gas-phase silylation reaction Al(CH3)2Cl + SiH4 → Al(SiH3)(CH3)2 + HCl
functional: ωB97M-V//ωB97X-D3(BJ)
Eckart tunneling factor at the highest transition state (100 °C): 0.96
Eckart tunneling factor at the highest transition state (200 °C): 0.96
Eckart tunneling factor at the highest transition state (300 °C): 0.96
Eckart tunneling factor at the highest transition state (400 °C): 0.96

gas-phase abstraction pathway from RuF5 + H to RuF4 + HF
functional: ωB97M-V//ωB97X-D3(BJ)
Eckart tunneling factor at the highest transition state (100 °C): 1
Eckart tunneling factor at the highest transition state (200 °C): 1
Eckart tunneling factor at the highest transition state (300 °C): 1
Eckart tunneling factor at the highest transition state (400 °C): 1

the gas-phase ligand exchange BBr3 + Al(CH3)3 → BBr2CH3 + Al(CH3)2Br
functional: ωB97M-V//ωB97X-D3(BJ)
Eckart tunneling factor at the highest transition state (100 °C): 1
Eckart tunneling factor at the highest transition state (200 °C): 1
Eckart tunneling factor at the highest transition state (300 °C): 1
Eckart tunneling factor at the highest transition state (400 °C): 1

gas-phase reaction MoCp2 + SiH3OH → MoH(OSiH3)Cp2, second reactant: a molecular model of a lone silanol, in its smallest model; surface modeled: silica
functional: ωB97M-V//ωB97X-D3(BJ)
Eckart tunneling factor at the highest transition state (100 °C, singlet path): 3.2
Eckart tunneling factor at the highest transition state (200 °C, singlet path): 2
Eckart tunneling factor at the highest transition state (300 °C, singlet path): 1.6
Eckart tunneling factor at the highest transition state (400 °C, singlet path): 1.4

the gas-phase reaction MoOF4 + Si(NH2)(OSiH3)3 → MoO(NHSi(OSiH3)3)F3 + HF, second reactant: a molecular model of an amino group on oxide; surface modeled: silicon oxynitride
functional: ωB97M-V//ωB97X-D3(BJ)
Eckart tunneling factor at the highest transition state (100 °C): 1.3
Eckart tunneling factor at the highest transition state (200 °C): 1.2
Eckart tunneling factor at the highest transition state (300 °C): 1.1
Eckart tunneling factor at the highest transition state (400 °C): 1.1

ligand-exchange pathway from MoO2Br2 + SiCl4 to MoO2BrCl + SiBrCl3 in the gas phase
functional: ωB97M-V//ωB97X-D3(BJ)
Eckart tunneling factor at the highest transition state (100 °C): 1
Eckart tunneling factor at the highest transition state (200 °C): 1
Eckart tunneling factor at the highest transition state (300 °C): 1
Eckart tunneling factor at the highest transition state (400 °C): 1

protonolysis reaction BBr3(g) + N2H4(g) → BBr2NHNH2(g) + HBr(g)
functional: ωB97M-V//ωB97X-D3(BJ)
Eckart tunneling factor at the highest transition state (100 °C): 1
Eckart tunneling factor at the highest transition state (200 °C): 1
Eckart tunneling factor at the highest transition state (300 °C): 1
Eckart tunneling factor at the highest transition state (400 °C): 1

the gas-phase ligand exchange SiHCl3 + SiH3N(CH3)2 → SiCl3N(CH3)2 + SiH4
functional: ωB97M-V//ωB97X-D3(BJ)
Eckart tunneling factor at the highest transition state (100 °C): 1.1
Eckart tunneling factor at the highest transition state (200 °C): 1
Eckart tunneling factor at the highest transition state (300 °C): 1
Eckart tunneling factor at the highest transition state (400 °C): 1